DFT results

Q: What does RPBE//rev-vdW-DF2 give for SiH2Cl2/RhSi(011) (MnP-type, b < a < c setting, Si-terminated) with 8.8 Cl/nm² preadsorbed (surface cell area 1.58 nm²) (remark: the same calculation in rev-vdW-DF2 missed its lab check on clean surfaces)?
A: The E_ads (negative if bound) is 0.26 eV.

Q: What does RPBE-D3//r²SCAN+rVV10 give for AlMe2(OiPr) adsorbed on bare hexagonal La2O3(0001) (adsorbed without dissociation, 0.83/nm²) (remark: not checked against measurements; counts from the monomer, though the vapour can be largely dimers)?
A: The adsorption energy E_ads (negative = exothermic) is -2.53 eV.

Task: estimate the r²SCAN+rVV10//rev-vdW-DF2 result for Ni(PF3)4 on the Al-terminated (100) surface of NiAl (remark: the same calculation in rev-vdW-DF2 missed its lab check; some starts fell apart, so it may be short-lived).
Answer: E_ads (negative if bound) -0.49 eV and formation energy taking Ni(s), HF(g), PH3(g) and H2(g) as the reference states -8.71 eV

Task: estimate the rev-vdW-DF2//r²SCAN+rVV10 result for HCOOH on an unpassivated Si0.5Ge0.5(100) film surface, buckled dimers, primitive (2×2) reconstruction (adsorbed without dissociation, 0.82/nm²) (remark: the same calculation in r2SCAN+rVV10 missed its lab check; one random arrangement of the alloy).
Answer: adsorption energy E_ads (negative = exothermic) -0.98 eV

Q: What does r²SCAN+rVV10//rev-vdW-DF2 give for NiCl2 on Si-terminated NiSi2(111) with 6.1 I atoms per nm² preadsorbed (surface cell area 1.15 nm²) (remark: the same calculation in rev-vdW-DF2 missed its lab check on clean surfaces; a bond is so stretched that an adsorbate may be little more than its pieces)?
A: The E_ads (negative if bound) is -2.70 eV.

Q: What does r²SCAN+rVV10 give for SiH(NMe2)3 adsorbed on bare MgO(100) (adsorbed without dissociation, 0.71/nm²) (remark: not checked against measurements)?
A: The adsorption energy E_ads (negative = exothermic) is -0.89 eV.

Task: estimate the RPBE//rev-vdW-DF2 result for SiBrI3* on Si-terminated TiSi2(021) (C49 phase, cell with a < c < b) (remark: the same calculation in rev-vdW-DF2 missed its lab check; some starts fell apart, so it may be short-lived).
Answer: E_ads (negative if bound) 0.29 eV and E_f (vs. HBr(g), SiH4(g), HI(g), H2(g)) -2.11 eV

Task: estimate the HSE06-D3//r²SCAN+rVV10 result for Co(CO)3(NO) adsorbed on bare monoclinic ZrO2(-111) (coverage 0.75 per nm², intact) (remark: not checked against measurements).
Answer: adsorption energy E_ads (negative = exothermic) -1.56 eV

Q: What does RPBE-D3//r²SCAN+rVV10 give for Sn(NMe2)4 adsorbed on hydroxylated β-Ga2O3(010), with 5.8 terminal OH and 5.8 bridging OH per nm² (adsorbed without dissociation, 0.73/nm²) (remark: not checked against measurements)?
A: The adsorption energy E_ads (negative = exothermic) is -1.20 eV.

Q: What does r²SCAN+rVV10//rev-vdW-DF2 give for Al(C2H5)3 on Al-terminated Al3Ti(110) with 17.9 Ti atoms per nm² preadsorbed (surface cell area 1.4 nm²) (remark: the same calculation in rev-vdW-DF2 missed its lab check on clean surfaces; may include the slab's own magnetism; the program warned about an electronic state; an adsorbed state may be short-lived; it may split as it lands)?
A: The E_ads (negative if bound) is -4.08 eV.

Q: What does r²SCAN+rVV10//rev-vdW-DF2 give for RuH2(PF3)4 adsorbed on Al-terminated RuAl(100) precovered with 2.5 CH3 per nm² (1.61 nm² cell) (remark: the same calculation in rev-vdW-DF2 missed its lab check on clean surfaces; an adsorbed state may be short-lived)?
A: The E_ads (negative if bound) is -0.90 eV.

Q: What does ωB97M-V//r²SCAN+rVV10 give for ZrCp(NMe2)3 adsorbed on bare In0.5Ga0.5As(110) (adsorbed without dissociation, 0.51/nm²) (remark: the same calculation in r2SCAN+rVV10 missed its lab check; the alloy is an ordered stand-in)?
A: The adsorption energy E_ads (negative = exothermic) is -1.75 eV.